DFT results

According to HSE06 ΔSCF on r2SCAN geometries, Zr on Sc's site next to a vacancy of Sc in cubic Sc2O3 (Ia-3) (charge -2, on the Sc site with 6 O at 2.12 Å and the Sc site with 6 O at 2.08 to 2.16 Å, atom: Zr with 6 O at 1.98 to 2.21 Å, part of the defect) (remark: such values missed their lab check, which had only other elements) has a core-level Zr 3d binding-energy shift (relative to Zr on Sc's site at charge +1) of -1.01 eV.
According to PBEsol ΔSCF on HSE06 geometries, a Zr atom (bonded to 5 O at 2.01 to 2.12 Å; 3.6 Å from the defect's centre; 0.8 Å into the amorphous ZrO2 from the interface) at an O vacancy (charge +2; 4.1 Å into the amorphous ZrO2 from the interface) in a stack of a-ZrO$_2$/a-Al$_2$O$_3$ stack (remark: atoms' shifts narrowly missed their lab check; one small model of the interface; includes a wider rearrangement of the stack) has a core-level Zr 3d binding-energy shift (relative to the same atom without the defect) of 0.59 eV, an initial-state part of the Zr 3d shift (relative to the same atom without the defect) of 0.67 eV and a final-state (screening) part of the Zr 3d shift (relative to the same atom without the defect) of -0.08 eV.
According to PBEsol ΔSCF on HSE06 geometries, a Zr atom (bonded to 5 O at 2.01 to 2.33 Å and 1 Hf at 3.63 Å; 1.9 Å from the defect's centre; 3.7 Å into the amorphous Hf0.5Zr0.5O2 from the interface) at an O vacancy (charge 0; 2.7 Å into the amorphous Hf0.5Zr0.5O2 from the interface) in a stack of a-Hf$_{0.5}$Zr$_{0.5}$O$_2$/a-SiO$_2$ stack (remark: atoms' shifts narrowly missed their lab check; one small model of the interface) has a core-level Zr 3d binding-energy shift (relative to the mean line inside the amorphous Hf0.5Zr0.5O2 without the defect) of -0.80 eV, an initial-state part of the Zr 3d shift (relative to the mean line inside the amorphous Hf0.5Zr0.5O2 without the defect) of -0.18 eV and a final-state (screening) part of the Zr 3d shift (relative to the mean line inside the amorphous Hf0.5Zr0.5O2 without the defect) of -0.62 eV.
According to HSE06 ΔSCF on r2SCAN geometries, F on O's site next to La on Zr's site in monoclinic ZrO2 (P21/c) (charge 0, on the O site with 3 Zr at 2.05 to 2.16 Å, atom: Zr with 6 O at 2.06 to 2.18 Å and 1 F at 2.19 Å, 2.2 Å from the defect) (remark: such values missed their lab check, which had only other elements) has a core-level Zr 3d binding-energy shift (relative to the perfect crystal) of 0.32 eV.
At the r2SCAN ΔSCF level, Y-site Zr adjacent to a vacancy on the O sublattice in cubic Y$_2$O$_3$ (charge +1, on the Y site with 6 O at 2.25 to 2.33 Å, atom: Zr with 5 O at 2.08 to 2.22 Å, part of the defect) (remark: such values missed their lab check, which had only other elements) shows a core-level Zr 3d binding-energy shift (relative to Zr on Y's site at charge +1) of -1.08 eV, an initial-state part of the Zr 3d shift (relative to Zr on Y's site at charge +1) of -0.37 eV and a final-state (screening) part of the Zr 3d shift (relative to Zr on Y's site at charge +1) of -0.71 eV.
According to HSE06 ΔSCF on r2SCAN geometries, Hf-site Ta adjacent to a vacancy on the O sublattice in ordered Hf$_{0.5}$Zr$_{0.5}$O$_2$ (Pc, No. 7) (polar orthorhombic phase, Hf and Zr in alternate (001) planes, charge -3, on the O site with 2 Zr at 2.04 to 2.16 Å and 1 Hf at 2.13 Å, atom: Zr with 6 O at 2.20 to 2.48 Å and 1 Ta at 2.79 Å, 1.8 Å from the defect) (remark: such values missed their lab check, which had only other elements; less sure, as charge may have moved towards the hole) has a core-level Zr 3d binding-energy shift (relative to the perfect crystal) of -3.03 eV.
At the LAK ΔSCF on r2SCAN geometries level, a Zr atom (bonded to 6 O at 2.07 to 2.19 Å and 1 F at 2.10 Å; bonded to the added F; 2.9 Å into the orthorhombic Hf0.5Zr0.5O2 from the electrode's outer plane that the polarization points towards) at interstitial F (2.5 Å into the orthorhombic Hf0.5Zr0.5O2 from the electrode's outer plane that the polarization points towards) in a stack of W(001)/orthorhombic Hf$_{0.5}$Zr$_{0.5}$O$_2$/W(001) stack with 6.0 extra O atoms per nm² (remark: atoms' shifts narrowly missed their lab check; one small model of the interface; the stack has a lower, rebuilt form; includes a wider rearrangement of the stack; without the defect, a final state screened by an electron from the metal, up to 1 eV under the poorly screened one; a final state screened by an electron from the metal, up to 1 eV under the poorly screened one) shows a core-level Zr 3d binding-energy shift (relative to the same atom without the defect) of -0.01 eV.
According to r2SCAN ΔSCF on HSE06 geometries, a Zr atom (bonded to 6 O at 2.12 to 2.29 Å; 2.1 Å from the defect's centre; 1.4 Å into the orthorhombic Hf0.5Zr0.5O2 from the interface) at an O vacancy (charge -1; spin moment 1 μB; at the interface) in a stack of orthorhombic Hf$_{0.5}$Zr$_{0.5}$O$_2$(100) film on an amorphous Al$_2$O$_3$ substrate (remark: atoms' shifts narrowly missed their lab check; one small model of the interface; the alloy is an ordered stand-in; the mean of any spin-split line) has a core-level Zr 3d binding-energy shift (relative to the same atom without the defect) of -2.24 eV.
According to PBEsol ΔSCF on r2SCAN geometries, La-site Y adjacent to La-site Zr in A-type La$_2$O$_3$ (charge -1, atom: Zr with 5 O at 2.08 to 2.16 Å, part of the defect) (remark: such values missed their lab check, which had only other elements) has a core-level Zr 3d binding-energy shift (relative to Zr on La's site at charge +1) of -1.48 eV.